Calculated properties

Crystal, Symmetry, Case, Functional, Result
Fe2PtNi, Pmmm, "(110) surface, 4.2 Å film", GGA-PBEsol, average distance from each atom to its closest neighbor 2.433 Å; film thickness t from the outermost nuclear positions 2.156 Å; minimum atomic pair distance r_min 2.393 Å
TiMoCoAu(110) surface, P4mm, 4.5 Å film, GGA-PBE, average distance from each atom to its closest neighbor 2.478 Å; film thickness t from the outermost nuclear positions 2.381 Å; minimum atomic pair distance r_min 2.291 Å
TiMoCo, Ima2, "(010) surface, 8.8 Å film", GGA-PBEsol, average distance from each atom to its closest neighbor 2.434 Å; film thickness t from the outermost nuclear positions 7.421 Å; minimum atomic pair distance r_min 2.346 Å
Ti2BC(100) surface, P21/m, 8.7 Å film, GGA-PBEsol, average distance from each atom to its closest neighbor 2.000 Å; film thickness t from the outermost nuclear positions 7.345 Å; minimum atomic pair distance r_min 1.768 Å
InGaAl2P4(11-20) surface, R3m, 9.8 Å film, GGA-PBEsol, average distance from each atom to its closest neighbor 2.366 Å; film thickness t from the outermost nuclear positions 8.759 Å; minimum atomic pair distance r_min 2.308 Å
cadmoselite (cadmium(II) selenide), -, "(10-10) surface, 7.6 Å film", GGA-PBE, average distance from each atom to its closest neighbor 2.602 Å; film thickness t from the outermost nuclear positions 5.591 Å; minimum atomic pair distance r_min 2.559 Å
Sn2GeSe6, C2/m, "freestanding sheet, 2 layers", PBE+D3(BJ), average distance from each atom to its closest neighbor 2.648 Å; thickness between the outermost atoms 9.269 Å; average layer spacing d_avg 5.979 Å
WPt3, I4/mmm, "(100) surface, 3.9 Å film", GGA-PBE, average distance from each atom to its closest neighbor 2.604 Å; film thickness t from the outermost nuclear positions 3.053 Å; minimum atomic pair distance r_min 2.574 Å
HfTiO4, I41/amd, "(110) surface, 9.6 Å film", GGA-PBE, average distance from each atom to its closest neighbor 1.870 Å; film thickness t from the outermost nuclear positions 9.173 Å; minimum atomic pair distance r_min 1.796 Å
In, Im-3m, "(110) surface, 10.8 Å film", GGA-PBE, average distance from each atom to its closest neighbor 3.228 Å; film thickness t from the outermost nuclear positions 7.868 Å; minimum atomic pair distance r_min 3.199 Å
TiSb2, I4/mcm, "(101) surface, 6.5 Å film", GGA-PBEsol, average distance from each atom to its closest neighbor 2.759 Å; film thickness t from the outermost nuclear positions 5.102 Å; minimum atomic pair distance r_min 2.710 Å
Ti2NP(11-20) surface, R-3m, 6.4 Å film, GGA-PBE, average distance from each atom to its closest neighbor 2.150 Å; film thickness t from the outermost nuclear positions 5.458 Å; minimum atomic pair distance r_min 2.040 Å